Formula  System  Theory  Remark  Shortest interfacial O-Zr bond, adsorbate O to substrate Zr [angstrom]  Largest change in ruthenium-oxygen bond length on adsorption [angstrom]
fluorinated m-ZrO2(-111) (18.0 F/nm²) with adsorbed RuO4  coverage 0.75 × 10¹⁴ cm⁻², molecular state  r²SCAN+rVV10  the surface is metastable, as it has a lower form  2.40  0.030